compound & symmetry & system & theory & ω at 50% κ_ph accumulation [cm^-1] & ω at 90% κ_ph accumulation [cm^-1] \\
\hline
pyr-F3Fe & - & 300 K & r2SCAN+U & 59 & 213 \\
CuMoO3F2 & P21/m & at 300 K & r²SCAN & 89 & 604 \\
LaAuTe2 & Pbcm & at 300 K & r2SCAN+rVV10 & 27 & 91 \\
Bi2MgSe4 & R-3m & at 300 K & r2SCAN+rVV10 & 33 & 95 \\
Co2GaNb2Sb & I-42d & 300 K & r²SCAN & 89 & 188 \\
Ba2LaCu5S6 & C2/m & at 300 K & r²SCAN & 36 & 94 \\
NaY(SO4)2 & P21/m & at 300 K & r²SCAN & 62 & 176 \\
BiIn2Se4 & P4/nnc & 300 K & r2SCAN+rVV10 & 23 & 78 \\